Crystal	Space group	System	Functional	Remark	Result	experimental value
Pt	Fm-3m	-	PBE+SOC	-	DOS near EF (about ±0.2 eV) 1.656 states/eV per atom; average vF 3.832 10⁵ m/s	-
orthorhombic Al2TiN3	Cmcm	-	r²SCAN	-	DOS near EF (about ±0.4 eV) 0.211 states/eV per atom	-
columbite titanium dioxide	-	(100) in-plane biaxial strain of -2%	LDA	-	directional harmonic mean hole mass ⟨1/mh*⟩⁻¹ 2.098 mₑ; strain energy per atom 7.950 meV/atom; average in-plane stress (σxx + σyy)/2 (tensile > 0) -6.130 GPa	unstrained TiO2 (anatase, I41/amd): hole mass = 0.8 m_e
tetragonal SnTi2PbO6	P4mm	-	PBEsol	-	directional harmonic mean hole mass ⟨1/mh*⟩⁻¹ 0.454 mₑ	-
tetragonal zirconia	P4_2/nmc	(001) in-plane biaxial strain of +2.4%	r²SCAN	-	computed energy band gap 4.15 eV	unstrained ZrO2 (tetragonal, P42/nmc): band gap = 5.8 eV
zinc-blende SiGe	F-43m	-	r²SCAN	doubtful: it includes the strain energy of another functional's geometry	ΔE (vs. P3m1 phase) -1.08 meV/atom	-
GaVC2	Cm	+3% biaxial strain in the (001) plane	PBEsol	-	conduction-band effective mass 1.49 mₑ	-
monoclinic Zn2Pb3SeTe4	C2/m	-0.8% uniaxial deformation along [100]	PBEsol	-	strain energy per atom 0.072 meV/atom; tension-positive uniaxial stress -0.097 GPa	-